- single Hf adatom at a type-A step edge (square microfacet) of Rh(111): transition-state theory on r2SCAN+rVV10 with PBEsol's prefactor (remark: this method missed its lab check on barriers; the slab's magnetism may be an artefact) ledge-diffusion hop rate per path along the step bottom at 25 °C 62000 s⁻¹, ledge-diffusion hop rate per path along the step bottom at 100 °C 2e+06 s⁻¹, ledge-diffusion hop rate per path along the step bottom at 250 °C 1.1e+08 s⁻¹, ledge-diffusion hop rate per path along the step bottom at 400 °C 9.8e+08 s⁻¹
- m-ZrO₂, C-on-O substitution next to a Sc-on-Zr substitution, charge 0, spin 1/2, on the O site with 3 Zr at a mean 2.09 Å, about C1 symmetry, nucleus: O with 4 Zr at 2.12 to 2.30 Å, 2.64 Å from the atom with the most spin: HSE06 hybrid DFT (remark: this charge is never the stable one) smallest-magnitude principal value of the ¹⁷O hyperfine tensor -14.8 MHz, principal component of A(¹⁷O) with the second-largest magnitude -14.9 MHz, ¹⁷O principal hyperfine coupling constant (largest in magnitude) -29.5 MHz, core correction A1c to the ¹⁷O Fermi-contact hyperfine coupling 3.52 MHz
- cubic Sc2O3 (space group Ia-3), Cu migration by the interstitial mechanism, path: the lowest for long-range travel, charge +2: r2SCAN meta-GGA (remark: a rival form or path lies close; the supercell may bias an open shell's anisotropy; it may have changed its form; not checked against measurements) Em at -2% biaxial (001) in-plane strain, most favourable orientation 0.679 eV
- β-phase Si₃N₄(0001) with surface densities of 6.0 nm⁻² for fluorine and 6.0 nm⁻² for NH, ligand transfer F* + AlCl2(CH3) → Cl* + AlFCl(CH3), which hands Cl to a top Si atom (originally bonded to 3 N and 1 F), 1.50 nm² surface cell: transition-state theory on HSE06-D3(BJ)//r2SCAN+rVV10 (remark: r2SCAN+rVV10 missed its lab check on barriers; a higher saddle may lie on the way; a lower path may exist) log10 of the pseudo-first-order rate constant in s⁻¹ per free site, from the gas at 1 Torr and 150 °C -7.3, log10 of the pseudo-first-order rate constant in s⁻¹ per free site, from the gas at 1 Torr and 250 °C -5.9, log10 of the pseudo-first-order rate constant in s⁻¹ per free site, from the gas at 1 Torr and 350 °C -4.9, log10(k/s⁻¹) from the adsorbed state at 150 °C -5.7, log10(k/s⁻¹) from the adsorbed state at 250 °C -2.3, log10(k/s⁻¹) from the adsorbed state at 350 °C 0.1
- Ge_db (back-bonded to three O) near the interface of a nitrided GeO₂ film on a Ge(001) substrate, 5.1 Å into the amorphous GeO2 from interface 1, total charge 0, reaction: Ge• + HCl → Ge-Cl + H: HISS (remark: one path at one site in one model; not checked against measurements) reaction energy at infinite separation of reactants and products 0.66 eV
- reaction Pt(acac)2(g) + 3/2 SiH(CH3)3(g) → Pt(s) + 3/2 SiH3OC(CH3)(CHC(CH3)(O))(g) + 1/2 CH3C(CH2)OH(g) + 5/2 C2H4(g) + 1/2 HCHO(g), acac: acetylacetonate: CCSD(T) with measured sublimation enthalpies ΔH_298K for the reaction 2.54 eV
- W2C (space group P-31m), Na migration by the interstitial mechanism: RPBE on r2SCAN geometries (remark: not checked against measurements) migration energy in the (001) plane 1.37 eV, migration barrier in all three dimensions 2.71 eV, solution energy at the highest saddle point, relative to bulk Na 7.95 eV
- C (space group Fd3̄m), cleavage along the (311) plane, cut between atomic planes 0.80 Å apart, reconstructed in a cell of 4.36 × 5.03 Å at 107°: r2SCAN meta-GGA (remark: not checked against measurements) Griffith work of fracture after relaxation (both fracture surfaces together, lowest-energy structure identified by r2SCAN) 9.42 J/m^2
- α-cristobalite SiO₂(101) slab bearing 4.9 single silanols (≡Si-OH) per square nanometer of surface, band of the bend of OH bonded to Hf and Si (one mode per cell) at the reacting site after the step O-H* + HfCp(NMe2)3 → O-Hf(NMe2)3* + CpH, cell area 1.6 nm²: r2SCAN+rVV10 (remark: not checked against measurements; the product may have lower forms) IIR per cell (E ⊥ surface) 57 km/mol
- otherwise H-terminated Si(110), reaction Br* + H* → HBr(g) (recombinative desorption) at two top atoms that face each other across a trough (Ge-Br and Ge-H), 1.25 nm² surface cell: r2SCAN+rVV10 zero-point energy correction to the reaction energy to the separated products -0.08 eV
- Si(111), with one OH on each top Si atom, ordered monolayer of the aminosilane C22H49NSi (O-H* + R-SiMe2(NMe2) → O-SiMe2R* + HNMe2, R = octadecyl), 2.61 molecules/nm², 1 per cell: BEEF-vdW on rev-vdW-DF2 geometries (remark: this kind of calculation missed its lab check; such changes were mostly too negative) ΔΦ (vacuum level shift, no band bending) -0.22 eV
- gaseous S(NMe2)2, name: bis(dimethylamido)sulfur: r2SCAN-D4//ωB97X-D3(BJ) (remark: not checked against measurements; the ion is at best metastable) adiabatic electron affinity for forming the anion as weakly bound fragments -0.16 eV, anion VDE (anion is a weakly bound complex of fragments) 2.02 eV
- GaN (space group P6₃mc), ordered alloy with Al substituting for 1 of 8 Ga atoms, wurtzite phase, neutral Ga₇AlN₈ cell with P3m1 symmetry, under uniaxial tensile stress in the [0001] direction: r2SCAN meta-GGA minimum Ga–N distance at maximum stress among atoms that are neighbors in the unstrained crystal 1.95 Å, length of the longest original Ga–N bond at the stress maximum 2.24 Å, minimum Al–N distance at maximum stress among atoms that are neighbors in the unstrained crystal 1.9 Å, length of the longest original Al–N bond at the stress maximum 2.12 Å
- bilayer of α-In2Se3-type Al2Te3 (fourfold side down) on α-In2Se3-type Al2Te3 (fourfold side up) with its upper layer shifted 7/12 of the cell's long diagonal from AcBbA AcCbA stacking, sites lettered from the bottom, anions in capitals, AcBbA BaAcB is at 1/3: r2SCAN+rVV10 (remark: not checked against measurements) energy relative to AcBbA BaAcB stacking 7.90 meV per unit cell, interlayer separation measured between the facing planes of atoms 3.637 Å
- W(CH₃)₆* → W(CH₂)(CH₃)₅* + H* on the Si-terminated tetragonal WSi₂(112) surface with 4.8 CH₃/nm² preadsorbed, surface cell area 1.24 nm²: RPBE//rev-vdW-DF2 (remark: a lower path, on which other bonds change too, may exist) ETS − E(gas-phase reactant) 3.11 eV
- an adatom of K on free-standing monolayer PdSe2 (pentagonal): HSE06 hybrid DFT (remark: a charge is only barely stable) q at EF = E_VBM + Eg/2 1 e, maximum stable charge state 1 e, minimum stable defect charge q_min -1 e
- cubic BN (F-43m) with Si on 6.25% of the N sites (5.3×10²¹ cm⁻³), periodic array of neutral dopants, at the undoped r2SCAN lattice, site symmetry -43m, no spin-orbit coupling: LAK on r2SCAN geometries (remark: not checked against measurements; another form is close in energy, and other methods may prefer it; its carriers are neither clearly free nor bound; the valence band edge is ill-defined) calculated ε̄_p(maj) − EV of the in-gap Si p level, majority spin 1.19 eV, calculated bottom of the majority-spin Si p level in the gap above the valence band edge 0.91 eV, calculated upper edge of the majority-spin Si p in-gap level relative to the VBM 1.51 eV, occupation of the majority-spin Si-p level between the VBM and CBM 100 %, percentage of the majority-spin Si p in-gap level residing on the Si atom 28 %
- tetragonal (P42/nmc) HfO2 with Ce on 12.5% of the cation sites, clamped to the polar phase's (001) plane at -2% biaxial strain, in its own lowest orientation, one quasi-random Hf28Ce4O64 cell: HSE06 on r2SCAN+rVV10 geometries (remark: not checked against measurements; the tetragonal cell is distorted, and is tetragonal only on average) calculated band gap (counting any defect levels) 3.92 eV
- amorphous multicomponent oxide with In, Ga and Zn cations in a mole ratio of 1:2:1, O atom (bonded to 2 In and 2 Zn at 1.96 to 2.10 Å), defect-free, melt-quenched sample 6: LAK on r2SCAN geometries (remark: such values missed their lab check; a learned potential made the glass) nuclear quadrupole coupling constant C_Q of ¹⁷O -2.08 MHz
- reaction O2* → 2 O* on Si-terminated ZrSi2(021) (axes c < a < b): harmonic transition-state theory on optB88-vdW//rev-vdW-DF2 (remark: the same calculation in rev-vdW-DF2 missed its lab check on barriers; it probably has a faster way to split; the saddle is mainly another motion than the bond's breaking) base-10 logarithm of the forward reaction rate constant in s⁻¹ at 200 °C 12.0, base-10 logarithm of the forward reaction rate constant in s⁻¹ at 300 °C 12.1, base-10 logarithm of the forward reaction rate constant in s⁻¹ at 400 °C 12.2, log10(k_rev/s⁻¹) at 300 °C, per site at unit coverages -31.8, log10 of the fraction of gas-phase collisions with the surface that lead to reaction at 300 °C 0.0
- dissociation of Mo(HCl)(NH₂)Cl₄* into Mo(NH₂)Cl₄* and HCl* on Mo/N-terminated β-Mo₂N(001): r2SCAN+rVV10//rev-vdW-DF2 (remark: the same calculation in rev-vdW-DF2 missed its lab check; may include the slab's own magnetism) ETS − EIS, with the adsorbed reactant as initial state 0.04 eV
- ion-pair channel of gas-phase YCl₃(thf) under electron impact, e⁻ + YCl₃(thf) → YCl₃⁻ + C4H8O•⁺ + e⁻, thf: tetrahydrofuran: ωB97M-V//ωB97X-D3(BJ) (remark: not checked against measurements) thermochemical threshold Eth(0 K) 9.37 eV
- amorphous multicomponent oxide with In, Ga and Zn cations in a mole ratio of 2:1:2, Ga atom (bonded to 4 O; 3.24 Å from the defect) at an O vacancy with one H 3.5 Å away (charge -1; as H on metal; the missing O was bonded to 1 In, 1 Ga and 1 Zn; the metals nearest to the vacant site are Zn at 1.7 Å, In at 1.9 Å, In at 2.4 Å, Zn at 3.3 Å and In at 3.4 Å): r2SCAN meta-GGA (remark: such values missed their lab check; a learned potential made the glass; it may ionize in a larger cell; metals trap two of the electrons, and in HSE06 such forms are almost never as stable as charge +1) ⁷¹Ga quadrupolar coupling constant C_Q -12.9 MHz, EFG asymmetry parameter η 0.82
- interstitial H in amorphous In-Ge oxide (In:Ge = 5:1), mean over sites: HSE06 hybrid DFT (remark: a learned potential made the glass; not checked against measurements; some of its traps are shallow in r2SCAN, and may ionise in a larger cell) E_rel of OH next to two trapped electrons (charge -1, hydride taken as zero) -0.70 eV